## PtNiF2 (space group R-3m)
r2SCAN+rVV10 results
volume: 14.2 Å³ per atom

## KRhS<sub>2</sub> (space group C2/m)
DFT-r2SCAN results
volume: 20.2 Å³ per atom

## LuSb₅TeO₁₂ (space group P1)
r2SCAN+D3(BJ) results
volume: 14.5 Å³ per atom

## Ag<sub>2</sub>CdGeTe<sub>4</sub> (space group Fmm2)
DFT-PBEsol results
volume: 31.3 Å³ per atom

## PdPtNi2GeTi (space group P4mm)
MACE-MPA-0 (machine-learned potential) results
volume: 14.2 Å³ per atom

## CoNiSi<sub>2</sub> (space group P2<sub>1</sub>)
DFT-r2SCAN results
volume: 10.8 Å³ per atom

## Au<sub>6</sub>GeBi<sub>2</sub> (space group P-3m1)
DFT-PBEsol results
volume: 20.2 Å³ per atom

## Sr<sub>3</sub>Bi<sub>2</sub> (space group P-3m1)
DFT-PBEsol results
volume: 39.2 Å³ per atom